We ran ωB97M-V//ωB97X-D3(BJ) on gaseous La(OAc)3 (name: tris(acetato)lanthanum) (remark: the ion is at best metastable) and found that its La 6s character of the excess-electron orbital in the relaxed anion is 39 %, its La 5d character of the excess-electron orbital in the relaxed anion is 23 %, its added-electron orbital character not attributable to occupied free-atom shells (geometry-optimized anion) is 33 % and its rms radius of the added electron's orbital at the anion equilibrium geometry is 3.2 Å.